DFT results

orthorhombic Ti<sub>15</sub>Al<sub>6</sub>Bi<sub>2</sub>As (space group Fmmm) / rev-vdW-DF2 / computed band gap 0.00 eV
Sn2PtS3Se3 (space group P3m1) / r²SCAN+D3(BJ) / computed band gap 0.48 eV